Calculated properties

binary-encounter-Bethe (BEB) theory on G0W0 levels//ωB97X-D3(BJ) run on gaseous PBr2, name: phosphorus dibromide (remark: not checked against measurements) finished: total electron-impact ionization cross section at 10 eV = 0.152 Å², total electron-impact ionization cross section at 12 eV = 0.830 Å², total electron-impact ionization cross section at 15 eV = 2.92 Å², total electron-impact ionization cross section at 20 eV = 6.09 Å², total electron-impact ionization cross section at 30 eV = 9.86 Å², total electron-impact ionization cross section at 50 eV = 12.2 Å²
r²SCAN on HSE06 geometries run on ferroelectric orthorhombic hafnium(IV) oxide, Mg_Hf-N_O complex, charge +2, spin 1/2, on the O site with 3 Hf at a mean 2.10 Å, about C1 symmetry, nucleus: N with 2 O at 1.34 to 1.36 Å, 1 Mg at 2.29 Å and 1 Hf at 2.31 Å, part of the defect and with the most spin (remark: the electron may be partly the host's own) finished: quadrupole coupling eQVzz/h of ¹⁴N = 4.72 MHz, net spin on the atom (in its Voronoi cell) = 0.579 electrons
PBEsol on HSE06 geometries run on rutile tin(IV) oxide, In_Sn-H_i complex, charge +1, spin 1/2, about C1 symmetry, nucleus: Sn with 6 O at 2.00 to 2.17 Å, 2.17 Å from the atom with the most spin (remark: the isotropic part lacks core polarization) finished: isotropic ¹¹⁹Sn hyperfine coupling a = 124 MHz, axial ¹¹⁹Sn hyperfine coupling b (A∥ = a + 2b) = 2.68 MHz
binary-encounter-Bethe (BEB) theory on G0W0 levels//ωB97X-D3(BJ) run on gaseous Al(acac)2, name: bis(acetylacetonato)aluminium (remark: this method missed its lab check) finished: peak total electron-impact ionization cross section = 35.0 Å²
harmonic transition-state theory on RPBE//rev-vdW-DF2 run on the reaction Hf(NH2)(Cp)* → Hf(Cp)* + NH2* on Hf/N-terminated HfN(100) finished: log10 of the forward rate constant in s⁻¹ (200 °C) = -2.3, log10 of the forward rate constant in s⁻¹ (300 °C) = 0.3, log10 of the forward rate constant in s⁻¹ (400 °C) = 2.2, log10 of the backward rate constant in s⁻¹ (300 °C, per site at unit coverages) = 7.7
RPBE at r²SCAN's lattice run on wurtzite zinc monoxide in P6_3mc, #186, Li_Zn, charge -1, C3v symmetry, local vibrational mode: the highest of 2, 2-fold degenerate, in a phonon gap (remark: its lab check passed, but had no case like this) finished: harmonic wavenumber = 353 cm-1
HSE06 run on 4H-carborundum in P6_3mc, #186, Mg dopant on a Si site adjacent to a vanadium dopant on a Si site, 4H polytype, charge -2, spin 1/2, on the quasi-cubic site of Si and the quasi-cubic site of Si, about C1 symmetry, nucleus: V with 4 C at 1.85 to 2.01 Å, part of the defect and with the most spin (remark: transition-metal guests' couplings missed their lab check; the orbital term is left out, and may be large) finished: principal ⁵¹V hyperfine value (smallest in size) = 15.3 MHz, principal ⁵¹V hyperfine value (middle in size) = 28.0 MHz, principal ⁵¹V hyperfine value (largest in size) = -254 MHz, core-polarization part of the isotropic ⁵¹V hyperfine coupling = -255 MHz
r²SCAN ΔSCF run on TiN(001)/a-ZrO2/TiN(001) stack with 5.2 extra O atoms per nm², O atom (bonded to 1 Ti at 1.87 Å and 2 Zr at 2.12 to 2.22 Å; 2.8 Å from the defect's centre; 1.9 Å into the amorphous ZrO2 from the electrode's outer plane) at F on O's site (1.9 Å into the amorphous ZrO2 from the electrode's outer plane) in a stack (remark: atoms' shifts narrowly missed their lab check; one small model of the interface; the shift's zero is unsure by a few tenths of an eV) finished: core-level O 1s binding-energy shift (relative to the mean line 3 to 5.5 Å from the metal in the amorphous ZrO2 without the defect) = 0.04 eV
rev-vdW-DF2 with HSE06 band edges run on GeAsSe in Pnna, #52, Pd_i, chemical potentials referenced to the elemental phases (remark: a lower state may be missing; not checked against measurements) finished: formation energy with Fermi level in mid gap = 0.41 eV, most stable charge with Fermi level in mid gap = 0.00 e
HSE06-D3(BJ)//r²SCAN+rVV10 run on α-cristobalite SiO2(101) with a single-silanol surface concentration of 4.9 × 10¹⁴ cm⁻², reaction O-H* + B(OMe)3 → O-B(OMe)2* + MeOH (first ligand exchange), periodic cell with a 1.63 nm² cross section finished: lowest unoccupied level of the slab (after the step, with any gaseous product gone, relative to vacuum) = -1.08 eV
HISS run on Si dangling bond (backed by three O) with added O near the interface of SiO2 on Si0.75Ge0.25(001) strained to Si, depth in a-SiO2 = 3.6 Å, relative to interface 2 (remark: one site in one model; shallow levels aren't counted; a lower structure may be missing; the passivant also bonds to other atoms) finished: stable charge across the gap of Si0.75Ge0.25 = -1 e
optB88-vdW//rev-vdW-DF2 run on reaction ScCp3(g) + 5/2 SiH2Cl2(g) → ScSi(s) + 3 CpH(g) + 3/2 SiHCl3(g) + 1/2 HCl(g) (remark: this method missed its lab check, putting depositions too far uphill) finished: electronic reaction energy = 1.96 eV, reaction free energy with each gas at 1 bar (200 °C) = 0.95 eV, reaction free energy with each gas at 1 bar (300 °C) = 0.73 eV, reaction free energy with each gas at 1 bar (400 °C) = 0.51 eV
r²SCAN on r²SCAN+rVV10 geometries run on bare Pd(111), reacted AlEt3 (split into C2H5Al (on Pd) and 2 × C2H5 (on Pd)), coverage 0.95 per nm² (remark: other products may be lower) finished: work function with the adsorbate = 4.40 eV
PBEsol on r²SCAN geometries run on hafnium(IV) carbide in Fm-3m, #225, vacancy-mediated migration of Rh, substituting for Hf, as a complex with a vacant Hf site (remark: not checked against measurements; a lower path may be missing; activation energies built on it missed their lab check) finished: migration barrier (in all three dimensions) = 4.41 eV, top of the highest hop in which the guest moves (above the lowest guest-vacancy pair) = 3.36 eV
HSE06 run on rhombohedral lanthanum aluminium oxide, Fe_i (remark: a lower state may be missing; this method missed its lab check) finished: highest stable charge = 3 e, lowest stable charge = 0.00 e
r²SCAN+rVV10 on rev-vdW-DF2 geometries run on bare Au(111), ordered monolayer of the carboxylic acid C7HF5O2 (R-COOH → RCOO* + ½ H2, R = pentafluorophenyl), 3.43 molecules per nm², 2 per cell (remark: not checked against measurements; without the herringbone reconstruction) finished: reaction energy per molecule (from the uncoated surface and the gas, negative if favourable) = -0.31 eV, work function of the uncoated surface = 5.29 eV
HSE06 run on rutile MgF2 in P42/mnm, Mn on Mg's site (remark: less sure for a partly filled d or f shell; the host's gap may be too narrow; this method missed its lab check) finished: transition level above valence band (+2/+1) = 1.32 eV, transition level below conduction band (+2/+1) = 8.14 eV, transition level above valence band (+1/0) = 3.51 eV, transition level below conduction band (+1/0) = 5.96 eV
BEEF-vdW on rescaled rev-vdW-DF2 geometries run on Zn substituting for one Si atom at a depth of 5.6 Å in Si-terminated ZrSi2(021), c < a < b setting (remark: the same calculation in rev-vdW-DF2 missed its lab check on pure metals) finished: substitution energy (Zn taken from solid Zn, Si returned to solid Si) = 0.75 eV
optB88-vdW//rev-vdW-DF2 run on (CH3)3CNH2 on Br-precovered Mo(110) (5.3 Br/nm²), simulation cell of 1.12 nm² in the surface plane (remark: the same calculation in rev-vdW-DF2 missed its lab check on clean surfaces; the layer rearranges into a higher form than its reference, and a lower one may exist) finished: adsorption energy (negative if bound) = -1.07 eV, change in adsorption energy from the clean surface (positive if weaker) = 0.33 eV
transition-state theory on r²SCAN+rVV10 run on amorphous SiOₓ with x = 1.75 (modelled as Si40O70), one NH3 molecule (remark: not checked against measurements; the glass is a bond-switching model; uncertain by an order of magnitude or more; a real film may be far more permeable; in some cells a lower path may be missing) finished: log10 of the permeability in mol/(m s Pa) (dilute gas, 200 °C, median over 5 cells) = -21.9, log10 of the permeability in mol/(m s Pa) (dilute gas, 400 °C, median over 5 cells) = -20.1, log10 of the permeability in mol/(m s Pa) (dilute gas, 900 °C, median over 5 cells) = -18.1
rev-vdW-DF2 run on reaction tmm* → CH2C(CH)CH2* + H* on Al-terminated NiAl(100), tmm: trimethylenemethane (remark: this method missed its lab check) finished: activation barrier from the adsorbed reactant = 1.51 eV
r2SCAN run on diamond-cubic Ge in Fd-3m, As on Ge's site next to B on Ge's site, at the measured lattice, charge 0, C3v symmetry, local vibrational mode: the 2nd highest of 2 finished: isotope shift of the harmonic wavenumber (¹⁰B in place of ¹¹B at the defect's B) = 21.2 cm-1
HSE06 ΔSCF on r²SCAN+rVV10 geometries run on zinc-blende ZnS(110), with one H2S for each top Zn, a third of them split into SH and H, Br atom (bonded to Zn of the surface; accepting 2 H bonds from S) of reacted HBr (split into Br (on Zn) and H (on S)), coverage 0.82 per nm² (remark: its lab check passed, but had no case like this; the surface is metastable, as it has a lower form; other products may be lower) finished: core-level Br 3d5/2 binding energy (from the vacuum level of the adsorbate-free surface, calibrated to one measured line) = 73.24 eV
DD-PBE0 on HSE06 geometries run on 2H-aluminium nitride, Y_Al, charge +1, spin 1/2, about Cs symmetry, nucleus: Y with 5 N at 2.14 to 2.84 Å, part of the defect, 2.21 Å from the atom with the most spin finished: net spin on the atom (in its Voronoi cell) = 0.053 electrons
r2SCAN run on amorphous InGaZnO4 of low density (5.24 g/cm³), H atom (neighbours Ga at 1.61 Å (which has 3 O); nearest O at 2.77 and 2.77 Å) at an O vacancy holding one H (charge 0; as H on metal; the missing O was bonded to 2 In and 1 Ga; nearest metals Ga at 1.9 Å, In at 2.3 Å, In at 2.4 Å, In at 2.9 Å and Ga at 3.2 Å) (remark: not checked against measurements; a learned potential made the glass; this form is never the stable one in HSE06) finished: isotropic ¹H hyperfine coupling = 40.6 MHz, principal ¹H hyperfine value (smallest in size) = 36.8 MHz, principal ¹H hyperfine value (middle in size) = 38.0 MHz, principal ¹H hyperfine value (largest in size) = 46.8 MHz
r2SCAN run on amorphous indium gallium zinc oxide with an atomic ratio of In:Ga:Zn = 5:1:3, In atom (bonded to 5 O at 2.08 to 2.28 Å), pristine, quenched model 5 (remark: such values missed their lab check, which had only other elements; a learned potential made the glass; the sign means little, as η is near 1) finished: quadrupole coupling C_Q of ¹¹⁵In = -125 MHz, field-gradient asymmetry η = 0.93
HSE06 ΔSCF on r²SCAN geometries run on rutile germanium(IV) oxide, F_O-Ga_Ge complex, charge 0, atom: F with 2 Ge at 1.98 to 2.03 Å, 1 Ga at 2.07 Å and 1 O at 2.46 Å, part of the defect (remark: such values missed their lab check, which had only other elements) finished: core-level F 1s binding-energy shift (relative to F on O's site at charge +1) = -0.54 eV
optB86b-vdW on r²SCAN geometries run on tantalum heminitride in P-31m, #162, vacancy-mediated migration of Sc, Ta-substitutional, in a pair with V_Ta, rich limits at Δμ_i = 0 or zero vacancy formation energy, whichever is reached first, without other compounds (remark: the same calculation in r2SCAN missed its lab check; diffusion in real samples may be far faster) finished: activation energy of diffusion with equilibrium vacancies (Ta-rich) = 6.31 eV, activation energy of diffusion with equilibrium vacancies (N-rich) = 4.76 eV
HSE06 on r²SCAN geometries run on a-GaZnO (Ga:Zn = 5:1), Ga atom (bonded to 5 O; to 4 O without the defect; 2.56 Å from the defect) at interstitial H (charge +1; as a hydroxyl; nearest metals Ga at 2.5 Å, Ga at 2.6 Å, Ga at 2.6 Å, Ga at 2.7 Å and Ga at 3.3 Å) (remark: such values missed their lab check; a learned potential made the glass; includes a lasting rearrangement of the glass) finished: quadrupole coupling C_Q of ⁷¹Ga = -13.7 MHz
optB88-vdW//rev-vdW-DF2 run on AlH(CH3)2 adsorbed on Al/Cu-terminated θ-CuAl2(101) (remark: the same calculation in rev-vdW-DF2 missed its lab check on binding energies) finished: harmonic free energy of adsorption at 10 Pa (200 °C) = -0.11 eV, harmonic free energy of adsorption at 10 Pa (300 °C) = 0.15 eV, harmonic free energy of adsorption at 10 Pa (400 °C) = 0.40 eV
rev-vdW-DF2 run on Ir in place of one Si atom 1.4 Å below the Si-terminated NiSi2(111) surface (remark: this method missed its lab check on pure metals) finished: substitution energy (Ir taken from solid Ir, Si returned to solid Si) = 0.19 eV, segregation energy (from the like site 4.6 Å deep, negative if this site is favored) = 0.28 eV
HSE06 on r²SCAN geometries run on amorphous In-Ga oxide (In:Ga = 1:5), Ga atom (bonded to 4 O at 1.82 to 1.92 Å), defect-free, quenched sample 4 (remark: such values missed their lab check; a learned potential made the glass) finished: quadrupole coupling C_Q of ⁷¹Ga = 25.5 MHz